compound; space group; case; functional; result
hexagonal Ga3FeMg2; P63/mmc, #194; -; PBEsol; "near-Fermi-level density of states (DOS, window half-width ≈ 0.4 eV) 0.571 states/eV per atom; near-EF spin polarization -16.66 %; highest spin moment of any atom 0.984 μ_B"
Pt7Al; Fm-3m; neutral Pt vacancy (next to 2 Al and 10 Pt), 32-atom cell; rSCAN; near-Fermi-level density of states (DOS, window half-width ≈ 0.4 eV) 0.929 states/eV per atom